{"formula": "CaCd₂As₂", "sg": "P-3m1, trigonal", "xc": "r²SCAN", "ab-plane hole mass [m₀]": 0.34, "hole mass parallel to the c-axis [m₀]": 0.58}